DFT results

compound & space group & case & functional & remark & result & observed \\
\hline
rhombohedral Sn2AgIrHf2 & R3m, no. 160 & uniaxial [1-100] strain of -0.8% & LDA & - & hole mass (harmonic mean over directions) 0.472 m_e; energy relative to the unstrained cell 0.765 meV/atom; uniaxial stress, positive in tension -1.427 GPa & - \\
orthorhombic AlGa2P3 & Cmc21, no. 36 & - & PBEsol & - & hole mass (harmonic mean over directions) 0.310 m_e & - \\
triclinic NaH4N3C3O4 & P-1, no. 2 & uniaxial [001] strain of -2% & PBE+D3(BJ) & doubtful & hole mass (harmonic mean over directions) 5.919 m_e & - \\
cubic TaZrBaNaO6 & F-43m, no. 216 & - & optB88-vdW & doubtful & hole mass (harmonic mean over directions) 1.510 m_e & - \\
Ba2YNbO6 & Fm-3m & +2% biaxial strain in the (111) plane & LAK & doubtful: the result may have an error that comes from the set-up or the analysis & hole mass (harmonic mean over directions) 1.570 m_e & - \\
SnMgSiGeN4 & Cm & +1% biaxial strain in the (001) plane & r²SCAN & doubtful & hole mass (harmonic mean over directions) 0.663 m_e & - \\
orthorhombic TiHfGe2O8 & Immm, no. 71 & - & r²SCAN & - & hole mass (harmonic mean over directions) 1.749 m_e & - \\
monoclinic TiSiN2O & Cc, no. 9 & - & LDA & - & hole mass (harmonic mean over directions) 2.127 m_e & - \\
InGa5Sc2N8 & P-42m & - & PBEsol & doubtful & hole mass (harmonic mean over directions) 3.016 m_e & - \\
tetragonal GeZrO4 & P-4m2, no. 115 & - & r²SCAN & doubtful & hole mass (harmonic mean over directions) 1.570 m_e & - \\
trigonal MoW3Se7Te & P3m1, no. 156 & - & rev-vdW-DF2 & - & hole mass (harmonic mean over directions) 1.437 m_e & - \\
rhombohedral CuSbC2O6 & R-3, no. 148 & - & PBEsol & - & hole mass (harmonic mean over directions) 2.496 m_e & - \\
tin monoxide & - & sheet, uniaxial ΔL/L0 = +2% along the in-plane direction orthogonal to a shortest lattice vector & PBEsol & - & hole mass (harmonic mean over directions) 0.927 m_e; energy relative to the unstrained cell -0.059 meV/atom; uniaxial stress, positive in tension 0.122 N/m & - \\
TiO2 & P6222 & - & WC & doubtful & hole mass (harmonic mean over directions) 1.676 m_e & TiO2 (anatase, I41/amd): hole mass = 0.8 m_e \\
rhombohedral InYN2 & R-3m, no. 166 & - & WC & - & hole mass (harmonic mean over directions) 0.427 m_e & - \\
WMo3Te8 & Pmm2 & - & rev-vdW-DF2 & doubtful & hole mass (harmonic mean over directions) 1.518 m_e & - \\
rhombohedral NbLiS3 & R3c, no. 161 & - & r²SCAN+D3(BJ)-ATM & - & hole mass (harmonic mean over directions) 0.808 m_e & - \\
orthorhombic CrMoO6 & Amm2, no. 38 & - & LAK & - & hole mass (harmonic mean over directions) 1.525 m_e & - \\
tetragonal WTeMo2O12 & P4, no. 75 & (100)-plane biaxial strain: -0.75% & PBEsol & doubtful & hole mass (harmonic mean over directions) 1.798 m_e & - \\
CaCdZn2O4 & Amm2 & +3% biaxial strain in the (010) plane & PBEsol & - & hole mass (harmonic mean over directions) 0.524 m_e; energy relative to the unstrained cell 12.84 meV/atom; mean in-plane stress, positive in tension 4.860 GPa & - \\
rhombohedral Al2GaInO6 & R3, no. 146 & (0001)-plane biaxial strain: -2.4% & SCAN & doubtful & hole mass (harmonic mean over directions) 2.941 m_e & - \\
trigonal Zn2GeO3 & P3m1, no. 156 & - & LDA (VWN) & - & hole mass (harmonic mean over directions) 1.894 m_e & - \\
cubic hafnia & - & - & revPBE & - & hole mass (harmonic mean over directions) 0.730 m_e & - \\
monoclinic MoW3S4Se4 & Cm, no. 8 & (100)-plane biaxial strain: -0.8% & GFN1-xTB (tight binding) & - & hole mass (harmonic mean over directions) 0.831 m_e; energy relative to the unstrained cell 1.537 meV/atom; mean in-plane stress, positive in tension -1.721 GPa & - \\
monoclinic Sn5CdMg2O8 & Pm, no. 6 & - & rev-vdW-DF2 & doubtful: the gap is so narrow that the bands may be inverted & hole mass (harmonic mean over directions) 1.712 m_e & - \\
CdZnSSe & P3m1 & -0.75% biaxial strain in the (0001) plane & PBEsol+D3 & - & hole mass (harmonic mean over directions) 0.286 m_e & - \\
orthorhombic Sb2WO6 & Aea2, no. 41 & (010)-plane biaxial strain: +1% & PBEsol & - & hole mass (harmonic mean over directions) 1.883 m_e; energy relative to the unstrained cell 0.790 meV/atom; mean in-plane stress, positive in tension 0.971 GPa & - \\
Si & C2/m & +3.6% uniaxial strain along [100] & optB88-vdW & - & hole mass (harmonic mean over directions) 0.256 m_e & unstrained Si (Fd-3m): hole mass = 0.49 m_e (300 K) \\
orthorhombic CaSrAsI & Pmm2, no. 25 & (001)-plane biaxial strain: +1% & r²SCAN & - & hole mass (harmonic mean over directions) 0.890 m_e & - \\
perovskite KZnF3 & Pm-3m & -2.25% uniaxial strain along [001] & r²SCAN & doubtful & hole mass (harmonic mean over directions) 1.117 m_e & - \\
WMoSSe3 & P3m1 & +2% uniaxial strain along [11-20] & PBE+D3(BJ) & - & hole mass (harmonic mean over directions) 0.785 m_e; energy relative to the unstrained cell 4.349 meV/atom; uniaxial stress, positive in tension 3.606 GPa & - \\
InGaAlN3 & P3m1 & - & PBE & - & hole mass (harmonic mean over directions) 0.713 m_e; shear modulus (Hill average) 119.0 GPa; Young's modulus (Hill average) 298.1 GPa; elastic constant C11 391.6 GPa; elastic constant C12 128.6 GPa & - \\